## triclinic Fe5NiIr5Ga [P1]
PET-OMat-S (machine-learned potential) results
remark: not the ground state
volume per atom: 12.5 Å^3/atom

## SrMnZrN3, film with its surfaces parallel to the (110) planes, about 9 Å thick, orientation given in the ordered crystal's axes, with barium in place of the outermost strontium
HISS results
net magnetization: 0.28 μ_B/atom

## SrRhGa3 [I4mm], (100) surface, 6.5 Å film
HSE results
computed band gap: 0.00 eV

## monoclinic NaAgF2 (100) [C2/m], 10.9 Å thick film
r²SCAN results
VBM depth below vacuum: 6.05 eV

## orthorhombic HfSnS4 [Pmc21], ultrathin sheet, layer count 1
rVV10 results
remark: doubtful: the gap is so narrow that the bands may be inverted
hole effective mass (harmonic mean over directions): 0.322 m_0

## ordered InSe0.5S0.5, neutral In vacancy (next to 1 In, 2 S and 1 Se) in a sheet, cell size N_atoms = 32
EV93 results
net μ_spin per cell: 1 μB
largest on-site spin moment: 0.095 μB

## FeSi2 [Cmce], Cu substituting for Fe (site 2 of 2), 1 in 8
r²SCAN results
computed highest occupied to lowest unoccupied eigenvalue gap: 0.000 eV

## 2H-WTe2, Zn dopant on a W site, 1 out of 8
MACE-MPA-0 (machine-learned potential) results
remark: doubtful: it includes the strain energy of another functional's geometry
energy of substitution: 1.21 eV

## tetragonal AuAg2 [I41/amd]
TM results
electronic density of states near the Fermi level (within about 0.4 eV): 0.302 states/eV per atom

## Mg2YAg [F-43m], (110) surface, 12.4 Å film
rev-vdW-DF2 results
electronic density of states near the Fermi level (within about 0.2 eV): 0.799 states/eV per atom

## rhombohedral RuIrNi2Al4 (11-20) [R-3m], 10.4 Å thick film
GGA-PBEsol results
remark: doubtful
electronic density of states near the Fermi level (within about 0.2 eV): 0.446 states/eV per atom

## Na4NpO5 [I4/m], N substituting for O (6-fold site), 1 in 15
MVS results
remark: doubtful
computed widest DOS gap near the Fermi level E_F: 2.198 eV